Ca2PtPd (Fm-3m); PET-OMAD-S (machine-learned potential); shear modulus (Hill average): 18.47 GPa; Young's modulus (Hill average): 50.80 GPa; elastic constant C11: 76.66 GPa; elastic constant C12: 63.51 GPa; elastic constant C44: 35.71 GPa; Poisson's ratio (Hill average): 0.375
Li<sub>2</sub>GeO<sub>3</sub> (P2<sub>1</sub>2<sub>1</sub>2<sub>1</sub>); DFT (PBEsol); shear modulus (Hill average): 27.80 GPa; Young's modulus (Hill average): 73.38 GPa; highest zone-centre vibration of the computed cell: 836.5 cm⁻¹; Poisson's ratio (Hill average): 0.320; longitudinal speed of sound in a polycrystal: 5.583 km/s; transverse speed of sound in a polycrystal: 2.875 km/s
MgBaSi (Pnma); DFT (r2SCAN); shear modulus (Hill average): 22.86 GPa; Young's modulus (Hill average): 56.35 GPa; Poisson's ratio (Hill average): 0.233; longitudinal speed of sound in a polycrystal: 4.166 km/s; transverse speed of sound in a polycrystal: 2.459 km/s
Bi<sub>2</sub>Zn<sub>4</sub>IBr (I-4); DFT (PBEsol); shear modulus (Hill average): 11.21 GPa; Young's modulus (Hill average): 29.93 GPa; elastic constant C11: 37.60 GPa; elastic constant C12: 27.93 GPa; elastic constant C13: 24.24 GPa; elastic constant C33: 44.26 GPa
ZrVC (Cmmm); PET-MAD-S 1.6 (machine-learned potential); shear modulus (Hill average): 87.86 GPa; Young's modulus (Hill average): 227.6 GPa; Poisson's ratio (Hill average): 0.295; longitudinal speed of sound in a polycrystal: 7.032 km/s; transverse speed of sound in a polycrystal: 3.789 km/s; elastic Debye temperature: 523.2 K
ZnRb<sub>2</sub>Cl<sub>4</sub> (I4/mmm); AM05; shear modulus (Hill average): 9.66 GPa; Young's modulus (Hill average): 24.99 GPa; elastic constant C11: 39.67 GPa; elastic constant C12: 7.65 GPa; elastic constant C13: 12.36 GPa
ScLuSe<sub>2</sub>BrCl (Pmm2); DFT (LDA); shear modulus (Hill average): 17.07 GPa; Young's modulus (Hill average): 43.24 GPa; Poisson's ratio (Hill average): 0.266
Pb2CdSSe2 (P-3m1); PET-OMat-S (machine-learned potential); shear modulus (Hill average): 19.61 GPa; Young's modulus (Hill average): 52.24 GPa; elastic constant C11: 75.35 GPa; elastic constant C12: 40.68 GPa; elastic constant C13: 40.22 GPa; elastic constant C33: 74.47 GPa
PbFCl-type LaSF; DFT (r2SCAN); shear modulus (Hill average): 47.54 GPa; Young's modulus (Hill average): 122.9 GPa; elastic constant C11: 162.7 GPa; elastic constant C12: 65.79 GPa; elastic constant C13: 72.84 GPa
Cd4SSeTe2 (P3m1); Stillinger-Weber (force field); shear modulus (Hill average): 25.12 GPa; Young's modulus (Hill average): 64.20 GPa; elastic constant C11: 81.21 GPa; elastic constant C12: 31.86 GPa; elastic constant C13: 29.36 GPa; elastic constant C33: 90.28 GPa
SnTlCsF<sub>6</sub> (P312); DFT (PBEsol); shear modulus (Hill average): 5.13 GPa; Young's modulus (Hill average): 13.87 GPa; elastic constant C11: 32.63 GPa; elastic constant C12: 24.90 GPa; elastic constant C13: 9.92 GPa; elastic constant C33: 12.89 GPa
In2Ga4AlN7 (Imm2); GFN1-xTB (tight binding); shear modulus (Hill average): 43.55 GPa; Young's modulus (Hill average): 113.0 GPa; Poisson's ratio (Hill average): 0.297; Vickers hardness (empirical estimate): 6.576 GPa; longitudinal speed of sound in a polycrystal: 5.279 km/s; transverse speed of sound in a polycrystal: 2.836 km/s